Calculations on Al2GaInSc8N12 [P-1, no. 2] with PBE0 (remark: doubtful: it includes the strain energy of another functional's geometry) yield an alloy formation enthalpy from the C2/m parent compounds Sc4InAlN6 and Sc4GaAlN6 of 5.307 meV atom⁻¹.